Simulation summary

bare Mo(110), MoF6 adsorbed on a full inhibitor layer of bis(dimethylamino)dimethylsilane (bound by SiMe2(NMe2)2 → SiC6H17N2* + ½ H2; 2.0 per nm²), 1.54 nm² cell, gas at 10 Pa by transition-state theory on optB88-vdW//r2SCAN+rVV10 (remark: not checked against measurements; the adsorbed precursor is ionized, so this holds only at about one per cell; with estimated vibrations) => base-10 logarithm of the equilibrium fractional coverage of the intact adsorbate at 400 °C, without reactions 0.0
bare Co(0001), trimethoxy(propyl)silane adsorbed, 1.47 nm² cell, gas at 10 Pa by transition-state theory on optB88-vdW//r2SCAN+rVV10 (remark: not checked against measurements) => base-10 logarithm of the equilibrium fractional coverage of the intact adsorbate at 250 °C, without reactions -3.5
bare TiN(100) surface, MoO2Cl2 adsorbed on a full inhibitor layer of methanethiol (bound by MeSH → CH3S* + ½ H2; 6.2 per nm²), at a gas pressure of 10 Pa, in a 1.78 nm² simulation cell by transition-state theory on r2SCAN+rVV10 (remark: not checked against measurements; it binds more strongly between the inhibitors; its electronic state is in doubt; rates may be too high at low temperature; with estimated vibrations) => base-10 logarithm of the equilibrium fractional coverage of the intact adsorbate at 400 °C, without reactions -9.1
Cu2O(100) with 5.6 bridging OH per nm² (a model of copper's native oxide), carrying the product of O-H* + Mo(MeCp)(CO)2(NO) → O-Mo(CO)2(NO)* + MeCpH, H2 adsorbed, at a gas pressure of 10 Pa, in a 1.43 nm² simulation cell by transition-state theory on HSE06-D3(BJ)//r2SCAN+rVV10 (remark: not checked against measurements) => base-10 logarithm of the equilibrium fractional coverage of the intact adsorbate at 250 °C, without reactions -9.2
amorphous Al2O3 with 7.2 OH per nm², carrying the product of O-H* + MoOF4 → O-MoOF3* + HF, H2 adsorbed, at a gas pressure of 10 Pa, in a 1.11 nm² simulation cell by transition-state theory on optB88-vdW//r2SCAN+rVV10 (remark: not checked against measurements; one patch of a glass that a learned potential made; the slab has a lower form) => base-10 logarithm of the equilibrium fractional coverage of the intact adsorbate at 250 °C, without reactions -7.9
amorphous Si3N4 with 4.3 NH2 and 4.3 NH per nm², tetrakis(dimethylamido)hafnium adsorbed on a full inhibitor layer of pinacolborane (bound by HBpin + H* → BC6H12O2* + H2; 1.7 per nm²), less one molecule per cell,, 1.16 nm² cell, gas at 10 Pa by transition-state theory on r2SCAN+rVV10 (remark: not checked against measurements; crowded by its periodic images; one patch of a glass that a learned potential made; the slab has a lower form; with estimated vibrations) => base-10 logarithm of the equilibrium fractional coverage of the intact adsorbate at 250 °C, without reactions -8.8
amorphous HfO2 with 6.7 OH per nm², carrying the product of O-H* + Mo(NtBu)2(NMe2)2 → O-Mo(NtBu)2(NMe2)* + HNMe2, H2 adsorbed, 2.39 nm² cell, gas at 10 Pa by transition-state theory on optB88-vdW//r2SCAN+rVV10 (remark: not checked against measurements; one patch of a glass that a learned potential made; the reference surface relaxed to a lower form) => base-10 logarithm of the equilibrium fractional coverage of the intact adsorbate at 250 °C, without reactions -7.4
bare (001) surface of tetragonal β-Mo2N-type W2N, MoO2Cl2 adsorbed on a full inhibitor layer of (dimethylamino)trimethylsilane (bound by SiMe3(NMe2) → SiC5H14N* + ½ H2; 2.0 per nm²), at a gas pressure of 10 Pa, in a 1.46 nm² simulation cell by transition-state theory on rev-vdW-DF2//r2SCAN+rVV10 (remark: not checked against measurements; its electronic state is in doubt; the slab has a lower form; with estimated vibrations) => base-10 logarithm of the equilibrium fractional coverage of the intact adsorbate at 400 °C, without reactions 0.0
Ge(100)-2×1:H, with a single H on every dimer atom, tetrakis(dimethylamido)hafnium adsorbed, at a gas pressure of 10 Pa, in a 1.28 nm² simulation cell by transition-state theory on optB88-vdW//r2SCAN+rVV10 (remark: not checked against measurements) => base-10 logarithm of the equilibrium fractional coverage of the intact adsorbate at 250 °C, without reactions -7.7
(0001) facet of wurtzite-type ZnO bearing 5.6 bridging hydroxyl (OH) groups per square nanometer, bis(ethylcyclopentadienyl)ruthenium adsorbed on a full inhibitor layer of (dimethylamino)trimethylsilane (bound by SiMe3(NMe2) + H* → SiC3H9* + C2H7N; 2.8 per nm²), at a gas pressure of 10 Pa, in a 1.44 nm² simulation cell by transition-state theory on optB88-vdW//r2SCAN+rVV10 (remark: not checked against measurements; the polar slab has an unscreened field; with estimated vibrations) => base-10 logarithm of the equilibrium fractional coverage of the intact adsorbate at 250 °C, without reactions -8.8
bare W(110), dichlorobis(cyclopentadienyl)hafnium adsorbed on a full inhibitor layer of butanethiol (bound by BuSH → C4H9S* + ½ H2; 6.1 per nm²), less one molecule per cell,, 1.48 nm² cell, gas at 10 Pa by transition-state theory on optB88-vdW//r2SCAN+rVV10 (remark: not checked against measurements; the reference layer relaxed to a lower form; with estimated vibrations) => base-10 logarithm of the equilibrium fractional coverage of the intact adsorbate at 250 °C, without reactions -6.6
OH-passivated 4H-SiC(0001) (one Si–OH bond per topmost Si), bis(ethylbenzene)molybdenum adsorbed, at a gas pressure of 10 Pa, in a 0.98 nm² simulation cell by transition-state theory on r2SCAN+rVV10 (remark: not checked against measurements; an electron probably moves on adsorption; on the hexagonally stacked one of this polytype's two terraces) => base-10 logarithm of the equilibrium fractional coverage of the intact adsorbate at 250 °C, without reactions -6.3
α-cristobalite SiO2(101) with 4.9 single silanols per nm², MoCl5 adsorbed on a full inhibitor layer of (dimethylamino)trimethylsilane (bound by SiMe3(NMe2) + H* → SiC3H9* + C2H7N; 2.5 per nm²), less one molecule per cell,, 1.63 nm² cell, gas at 10 Pa by transition-state theory on HSE06-D3(BJ)//r2SCAN+rVV10 (remark: not checked against measurements; with estimated vibrations) => base-10 logarithm of the equilibrium fractional coverage of the intact adsorbate at 400 °C, without reactions -6.7
Cu (111), bare, pentakis(dimethylamido)tantalum adsorbed on a full inhibitor layer of aniline (bound by aniline → C6H6N* + ½ H2; 5.4 per nm²), less one molecule per cell,, at a gas pressure of 10 Pa, in a 1.48 nm² simulation cell by transition-state theory on r2SCAN+rVV10 (remark: not checked against measurements; with estimated vibrations) => base-10 logarithm of the equilibrium fractional coverage of the intact adsorbate at 250 °C, without reactions -10.2
amorphous Ta2O5 with 4.7 OH per nm², carrying the product of O-H* + Ru(acac)3 → O-Ru(acac)2* + Hacac, H2 adsorbed, at a gas pressure of 10 Pa, in a 1.27 nm² simulation cell by transition-state theory on rev-vdW-DF2//r2SCAN+rVV10 (remark: not checked against measurements; a structure isn't fully relaxed; one patch of a glass that a learned potential made; the slab has a lower form) => base-10 logarithm of the equilibrium fractional coverage of the intact adsorbate at 250 °C, without reactions -5.2
Pt (111), bare, HfCl4 adsorbed on a full inhibitor layer of pyridine (bound by pyridine → C5H4N* + ½ H2; 4.2 per nm²), at a gas pressure of 10 Pa, in a 1.67 nm² simulation cell by transition-state theory on rev-vdW-DF2//r2SCAN+rVV10 (remark: not checked against measurements; with estimated vibrations) => base-10 logarithm of the equilibrium fractional coverage of the intact adsorbate at 250 °C, without reactions -9.7